First-principles data

Within r2SCAN, N_O in a-InGaZnO4 (cooling rate 3 K/ps) (in place of an O atom that had three In nearest neighbors at 2.06, 2.09 and 2.10 Å) (remark: a learned potential made the glass; not checked against measurements, and a related check on crystals missed; a single hole may be bound too weakly; one site in one model) is found to have a (+1/0) CTL below the CBM of 1.10 eV, a (0/-1) CTL below the CBM of 0.13 eV, a (+1/0) CTL above the VBM of 0.45 eV and a (0/-1) CTL above the VBM of 1.43 eV.